Computed values

At the DFT-r2SCAN level, TiNb₃Co₄Ni₂Al₂ (space group Cm) (remark: doubtful: the cell and its end members may not have kept one structure) shows a ΔE_mix vs. Cmmm Ti₂Co₂NiAl and Cmmm Nb₂Co₂NiAl of 17.27 meV per atom. According to DFT-r2SCAN, TiNbCo₂NiAl (space group C2/m) (remark: doubtful: the cell and its end members may not have kept one structure) has a ΔE_mix vs. Cmmm Ti₂Co₂NiAl and Cmmm Nb₂Co₂NiAl of 29.53 meV per atom. At the DFT-r2SCAN level, Ti₃NbCo₄Ni₂Al₂ (space group Cm) (remark: doubtful: the cell and its end members may not have kept one structure) shows a ΔE_mix vs. Cmmm Ti₂Co₂NiAl and Cmmm Nb₂Co₂NiAl of 17.38 meV per atom.